PBE run on WMoC(11-20) surface (No. 156), 6.1 Å thick film finished: E_vac − EF = 4.12 eV
PBE run on CdO (Fm-3m), (110) surface, 5.1 Å film finished: E_vac − EF = 4.80 eV
PBE run on PdAuSn8(0 1 0) surface (No. 21), 11.8 Å thick film finished: E_vac − EF = 4.01 eV
PBE run on orthorhombic PtSi(1 0 0) surface (No. 62), 8.5 Å thick film finished: E_vac − EF = 4.90 eV [experiment: PtSi (Pnma): work function = 5.4 eV (300 K)]
SCAN run on VAl (P4/mmm), (110) surface, 15.1 Å film finished: E_vac − EF = 4.34 eV
PBEsol run on WCoAl(0001) surface (No. 151), 4.3 Å thick film finished: E_vac − EF = 4.48 eV
PBEsol run on hcp Cd (P63/mmc), (0001) surface, 13.2 Å film (remark: doubtful: the k-mesh, or the interpolation on it, may be too coarse) finished: E_vac − EF = 4.00 eV [experiment: Cd (P63/mmc): work function = 4 eV (photoelectric)]
LDA run on Ir2Co3 (Immm), (001) surface, 6.5 Å film finished: E_vac − EF = 4.90 eV
PBEsol run on PdNiSi2(0 0 1) surface (No. 4), 4.6 Å thick film finished: E_vac − EF = 4.81 eV
r2SCAN run on Pd2PtCo3O6(1 0 0) surface (No. 12), 14.7 Å thick film finished: E_vac − EF = 4.93 eV
r2SCAN run on MnP-type PdSi(1 0 0) surface (No. 62), 5.6 Å thick film finished: E_vac − EF = 5.00 eV
r2SCAN run on TiGeSi(1 1 0) surface (No. 22), 6.3 Å thick film finished: E_vac − EF = 4.73 eV
LDA run on anti-CdI2-type Ti2O (P-3m1), (11-20) surface, 4.5 Å film finished: E_vac − EF = 3.52 eV
r2SCAN run on CoNiGeSi(0 1 0) surface (No. 31), 10.5 Å thick film finished: E_vac − EF = 4.75 eV
PBE run on Fe, (001) thin film, thickness ≈ 9 Å, Co substituted for the outermost Fe finished: E_vac − EF = 4.56 eV
LDA run on VMoN2(10-10) surface (No. 164), 7.3 Å thick film finished: E_vac − EF = 4.81 eV
PBE run on Ta2NbC3 (I4/mmm), (110) surface, 9.0 Å film finished: E_vac − EF = 3.52 eV
PBEsol run on CeRh2P2(1 0 0) surface (No. 129), 8.2 Å thick film finished: E_vac − EF = 4.01 eV
PBEsol run on Al2Cu(1 0 0) surface (No. 12), 4.0 Å thick film finished: E_vac − EF = 4.37 eV
LDA run on Al (Fm-3m), (001) surface, 8.0 Å film finished: E_vac − EF = 4.41 eV [experiment: work function = 4.41 eV (fcc, (001) face)]
r2SCAN run on AlB2-type NbB2(10-11) surface (No. 191), 16.6 Å thick film finished: E_vac − EF = 4.36 eV [experiment: NbB2 (P6/mmm): work function = 3.65 eV (thermionic emission)]
r2SCAN+SOC run on Zr2CN(1 1 0) surface (No. 123), 11.5 Å thick film finished: E_vac − EF = 2.75 eV
PBE+D3(BJ) run on CeOS (No. 156), ultrathin sheet, 1 monolayer (remark: doubtful) finished: E_vac − EF = 6.05 eV
PBE run on Ca2As(1 0 0) surface (No. 139), 6.9 Å thick film finished: E_vac − EF = 2.90 eV
PBE run on Nb2CN (Imm2), (100) surface, 9.0 Å film finished: E_vac − EF = 3.96 eV
PBEsol run on TaNbC2(1 1 0) surface (No. 123), 6.7 Å thick film finished: E_vac − EF = 3.58 eV
r2SCAN run on PdTe2, (10-10) thin film, ~10 Å thick finished: E_vac − EF = 4.90 eV
PBEsol run on ZrTiSi4(0 1 0) surface (No. 38), 5.4 Å thick film finished: E_vac − EF = 4.44 eV
PBEsol run on Ti3CN2(1 0 0) surface (No. 12), 4.5 Å thick film finished: E_vac − EF = 3.86 eV
RPBE run on WMoSi4(1 0 0) surface (No. 12), 15.6 Å thick film finished: E_vac − EF = 4.40 eV
PBEsol run on CuTe, Se substituting for Te in a sheet, 1 in 16 finished: E_vac − EF = 4.48 eV
PBEsol run on LaNiSi(1 1 0) surface (No. 109), 4.4 Å thick film finished: E_vac − EF = 2.97 eV